Computed values

rMS-RPBEl run on In8P7As (P3m1) finished: hole mass (harmonic mean over directions) = 0.199 m_e
r2SCAN run on TiPt3 (I4/mmm) finished: density of states within about 0.2 eV of the Fermi level = 0.538 states/eV per atom, mean Fermi velocity = 3.654 10⁵ m/s, Drude plasma energy (mean over directions) = 4.222 eV, Drude plasma energy (in the basal plane) = 3.753 eV, Drude plasma energy (along c) = 5.030 eV, resistivity times mean free path, ρλ (mean over directions) = 14.70 10⁻¹⁶ Ω m²
PBEsol run on LiCd2AlSe4 (I-4), at 8 GPa finished: lowest optical phonon at the zone centre (negative if imaginary) = 21.80 cm⁻¹, mean electronic relative permittivity = 6.294, long-wavelength refractive index (mean over directions) = 2.509, birefringence (extraordinary less ordinary index) = -0.044
WC run on Pb2Sn4Te3Se3 (C2/m) (remark: doubtful: it includes the strain energy of another functional's geometry) finished: formation energy = -0.38 eV per atom
r2SCAN+D3(BJ) run on Rb2HfF4Cl2 (C2/m) (remark: doubtful) finished: hole mass (harmonic mean over directions) = 5.824 m_e
HSE06 run on AgCuIn2SeSTe2 (P1) finished: formation energy = -0.48 eV per atom
LAK run on Cs2SrMnI2Br4 (I4/mmm) finished: largest spin moment on one atom = 4.521 μB
HSE06 run on Sr3ZnN2O (P4/mmm) finished: volume = 18.5 Å³ per atom